Simulation summary

r2SCAN+rVV10 predicts that monolayer WSSe (Se side down) on Sn(100) has a work of separation without relaxation of 0.391 J/m², a vertical distance between the monolayer and the surface of 3.457 Å, a WF of the contact of 4.209 eV and an E_vac(with sheet) − E_vac(without sheet) of 0.824 eV.